First-principles data

InGaTe2, sheet, two layers, parallel, Te over a hollow / vdW-DF-cx (remark: doubtful) / electron affinity: 3.87 eV
molybdenum telluride MoTe2, two-dimensional structure, two layers, turned 180°, Te over Te / rev-vdW-DF2 / electron affinity: 4.01 eV
WS2, sheet, two layers, parallel, S over W / r2SCAN+rVV10 (remark: doubtful) / electron affinity: 3.98 eV
Bi2SeTe2, two-dimensional structure / MS2 (remark: doubtful) / electron affinity: 4.84 eV
zirconium sulfide ZrS2, two-dimensional structure, two layers, parallel, S over a deeper S / PBE+D3(BJ) / electron affinity: 5.36 eV
WSSe, two-dimensional structure / HSE06@PBE (remark: doubtful) / electron affinity: 3.64 eV
gallium selenide GaSe, two-dimensional structure / DFT-r2SCAN / electron affinity: 3.57 eV
Bi2Se2Te, two-dimensional structure, two layers, parallel, Se over Bi / DFT (LDA) / electron affinity: 5.04 eV
WSTe, two-dimensional structure, two layers, parallel, S over W / DFT-r2SCAN (remark: doubtful) / electron affinity: 3.08 eV
ordered GaSe0.5S0.5, two-dimensional structure, two layers, parallel, Se over Ga / PBE+D3(BJ) (remark: doubtful) / electron affinity: 4.30 eV
indium sulfide InS, two-dimensional structure, two layers, turned 180°, S over a hollow / DFT-r2SCAN / electron affinity: 4.53 eV
bismuth telluride Bi2Te3, two-dimensional structure, two layers, turned 180°, Te over Te / r2SCAN+rVV10 / electron affinity: 4.36 eV
InTe, sheet / PBEsol+D3 / electron affinity: 3.77 eV
tungsten telluride WTe2, two-dimensional structure, two layers, turned 180°, Te over a hollow / DFT-r2SCAN / electron affinity: 3.61 eV
HfSSe, two-dimensional structure, two layers, parallel, S over S / DFT-PBEsol / electron affinity: 5.22 eV
InSe, sheet, two layers, parallel, Se over a hollow / PBE+D3 / electron affinity: 4.66 eV
molybdenum selenide MoSe2, two-dimensional structure, two layers, turned 180°, Se over Se / rev-vdW-DF2 / electron affinity: 4.13 eV
ordered GaTe0.5Se0.5, two-dimensional structure, two layers, turned 180°, Te over a hollow / HSE06@PBE (remark: doubtful) / electron affinity: 4.21 eV
WSe2, sheet / HSE06@PBE / electron affinity: 3.10 eV
platinum oxide PtO2, two-dimensional structure, two layers, parallel, O over a deeper O / DFT-PBE / electron affinity: 5.42 eV
PtSSe, two-dimensional structure, two layers, turned 180°, Se over Pt / PBE+D3(BJ) (remark: doubtful) / electron affinity: 5.36 eV
BiSbSe3, two-dimensional structure, two layers, turned 180°, Se over Sb / r2SCAN+D3(BJ) (remark: doubtful) / electron affinity: 4.89 eV
SnSSe, two-dimensional structure, two layers, turned 180°, Se over S / rev-vdW-DF2 (remark: doubtful) / electron affinity: 5.95 eV
lead bismuth telluride PbBi2Te4, two-dimensional structure / DFT (LDA) / electron affinity: 4.68 eV
GaS, sheet, two layers, turned 180°, S over a hollow / r2SCAN+D3(BJ) / electron affinity: 3.70 eV
ordered In0.5Ga0.5S, two-dimensional structure, two layers, parallel, S over S / PBEsol+D3(BJ) (remark: doubtful) / electron affinity: 4.87 eV
BiSbSeTe2, two-dimensional structure, two layers, turned 180°, Te over Sb / PBEsol+D3 / electron affinity: 4.30 eV
titanium selenide TiSe2, two-dimensional structure, two layers, parallel, Se over Se / DFT-PBE / electron affinity: 5.65 eV
GeBi2Te4, two-dimensional structure, two layers, turned 180°, Te over Bi / DFT (LDA) (remark: doubtful) / electron affinity: 4.39 eV
LaLuGeI2, two-dimensional structure, two layers, turned 180°, I over Ge / PBEsol+D3(BJ) (remark: doubtful) / electron affinity: 4.37 eV
InSbSe2Te, two-dimensional structure, two layers, parallel, Te over Se / PBE+D3(BJ) (remark: doubtful) / electron affinity: 5.60 eV
cadmium chloride CdCl2, two-dimensional structure / PBE+D3(BJ) / electron affinity: 4.03 eV